First-principles data

Au3Co2Fe2Pt5 (#8) / PET-OMat-S (machine-learned potential) / VRH shear modulus G: 66.96 GPa / aggregate Young's modulus Y (VRH): 178.9 GPa / ν_VRH: 0.336 / longitudinal wave speed c_L in a polycrystal: 4.042 km/s / polycrystalline transverse sound velocity: 2.010 km/s / Debye temperature from elastic constants: 272.3 K